* iron monoxide (space group #36), constrained to the MnO lattice: PBEsol+DMFT largest lasting moment of a d shell in the paramagnet 3.817 μB, largest instantaneous moment of a d shell 3.841 μB
* RbCrTe2 (space group R3m): PBEsol+DMFT largest lasting moment of a d shell in the paramagnet 3.460 μB, largest instantaneous moment of a d shell 3.647 μB
* InNi2PdSb (space group #156): PBEsol+DMFT largest lasting moment of a d shell in the paramagnet 0.097 μB, largest instantaneous moment of a d shell 0.982 μB, mass enhancement of the quasiparticles 1.281
* C2MoSi2W3 (space group #156): PBEsol+DMFT largest lasting moment of a d shell in the paramagnet 0.131 μB, largest instantaneous moment of a d shell 1.746 μB, mass enhancement of the quasiparticles 1.034
* nickel monophosphide (space group #63), constrained to the MoP lattice: PBEsol+DMFT largest lasting moment of a d shell in the paramagnet 0.039 μB, largest instantaneous moment of a d shell 1.023 μB, mass enhancement of the quasiparticles 1.215
* S2V3 (space group #139): PBEsol+DMFT largest lasting moment of a d shell in the paramagnet 0.207 μB, largest instantaneous moment of a d shell 1.847 μB, mass enhancement of the quasiparticles 1.267
* L12 Pd3Ti: PBEsol+DMFT largest lasting moment of a d shell in the paramagnet 0.190 μB, largest instantaneous moment of a d shell 1.601 μB, mass enhancement of the quasiparticles 1.220
* LiPtTi4 (space group #123): PBEsol+DMFT largest lasting moment of a d shell in the paramagnet 0.117 μB, largest instantaneous moment of a d shell 1.714 μB, mass enhancement of the quasiparticles 1.159
* NiZnAs (space group F-43m): PBEsol+DMFT largest lasting moment of a d shell in the paramagnet 0.049 μB, largest instantaneous moment of a d shell 0.946 μB, mass enhancement of the quasiparticles 1.160
* MgNbPt2 (space group #65): PBEsol+DMFT largest lasting moment of a d shell in the paramagnet 0.142 μB, largest instantaneous moment of a d shell 1.733 μB, mass enhancement of the quasiparticles 1.077
* HfPtRh (space group #44): PBEsol+DMFT largest lasting moment of a d shell in the paramagnet 0.100 μB, largest instantaneous moment of a d shell 1.210 μB, mass enhancement of the quasiparticles 1.073
* WV2S2Se4 (space group Cm), on the lattice of WMo2S2Se4: PBEsol+DMFT largest lasting moment of a d shell in the paramagnet 0.546 μB, largest instantaneous moment of a d shell 1.866 μB, mass enhancement of the quasiparticles 1.441
* fcc palladium: PBEsol+DMFT largest lasting moment of a d shell in the paramagnet 0.132 μB, largest instantaneous moment of a d shell 0.735 μB, mass enhancement of the quasiparticles 1.289
* Cu2NiSc3 (space group #65): PBEsol+DMFT largest lasting moment of a d shell in the paramagnet 0.052 μB, largest instantaneous moment of a d shell 1.017 μB, mass enhancement of the quasiparticles 1.053
* MnO4Sr2 (space group #139), under biaxial strain of +2.4% in the (100) plane: PBEsol+DMFT (remark: not the ground state) largest lasting moment of a d shell in the paramagnet 2.961 μB, largest instantaneous moment of a d shell 3.166 μB
* Lu2NbO8Ta (space group #82): PBEsol+DMFT largest lasting moment of a d shell in the paramagnet 0.026 μB, largest instantaneous moment of a d shell 1.378 μB
* AuTiZn4 (space group #191): PBEsol+DMFT largest lasting moment of a d shell in the paramagnet 0.383 μB, largest instantaneous moment of a d shell 1.828 μB, mass enhancement of the quasiparticles 1.260
* CuRhSnTi (space group #216): PBEsol+DMFT largest lasting moment of a d shell in the paramagnet 0.099 μB, largest instantaneous moment of a d shell 1.614 μB, mass enhancement of the quasiparticles 1.150
* HgMnSe2 (space group #166): PBEsol+DMFT largest lasting moment of a d shell in the paramagnet 3.239 μB, largest instantaneous moment of a d shell 3.478 μB
* FeInRh2 (space group #123), under uniaxial strain of -1.5% in the [100] direction: PBEsol+DMFT largest lasting moment of a d shell in the paramagnet 3.004 μB, largest instantaneous moment of a d shell 3.130 μB
* Ni4Au (space group C2/m), on the lattice of Pt4Au: PBEsol+DMFT largest lasting moment of a d shell in the paramagnet 0.737 μB, largest instantaneous moment of a d shell 1.052 μB, mass enhancement of the quasiparticles 4.444
* TiCuAl4 (space group P3m1): PBEsol+DMFT largest lasting moment of a d shell in the paramagnet 0.229 μB, largest instantaneous moment of a d shell 1.669 μB, mass enhancement of the quasiparticles 1.115
* C5MoSi2W2 (space group #156): PBEsol+DMFT largest lasting moment of a d shell in the paramagnet 0.199 μB, largest instantaneous moment of a d shell 1.740 μB, mass enhancement of the quasiparticles 1.081
* AlFe3V2 (space group #123): PBEsol+DMFT largest lasting moment of a d shell in the paramagnet 0.694 μB, largest instantaneous moment of a d shell 1.829 μB, mass enhancement of the quasiparticles 1.671
* CuNi7 (space group #225): PBEsol+DMFT largest lasting moment of a d shell in the paramagnet 0.324 μB, largest instantaneous moment of a d shell 1.032 μB, mass enhancement of the quasiparticles 2.285
* Mg3RuSc2 (space group #123): PBEsol+DMFT largest lasting moment of a d shell in the paramagnet 0.059 μB, largest instantaneous moment of a d shell 1.438 μB, mass enhancement of the quasiparticles 1.021
* AlTi2W (space group #131), constrained to the WMo2Al lattice: PBEsol+DMFT largest lasting moment of a d shell in the paramagnet 0.248 μB, largest instantaneous moment of a d shell 1.646 μB, mass enhancement of the quasiparticles 1.205
* LaN2Ti (space group #123): PBEsol+DMFT largest lasting moment of a d shell in the paramagnet 0.110 μB, largest instantaneous moment of a d shell 1.378 μB, mass enhancement of the quasiparticles 1.104
* RhAsSe (space group P213): PBEsol+DMFT largest lasting moment of a d shell in the paramagnet 0.000 μB, largest instantaneous moment of a d shell 1.176 μB
* CoSn2 (space group I4/mcm): PBEsol+DMFT largest lasting moment of a d shell in the paramagnet 0.173 μB, largest instantaneous moment of a d shell 1.393 μB, mass enhancement of the quasiparticles 1.362
* Ta2NbSi2C5 (space group P3m1): PBEsol+DMFT largest lasting moment of a d shell in the paramagnet 0.033 μB, largest instantaneous moment of a d shell 1.609 μB, mass enhancement of the quasiparticles 1.012
* TiTaW4 (space group Cmmm): PBEsol+DMFT largest lasting moment of a d shell in the paramagnet 0.078 μB, largest instantaneous moment of a d shell 1.585 μB, mass enhancement of the quasiparticles 1.027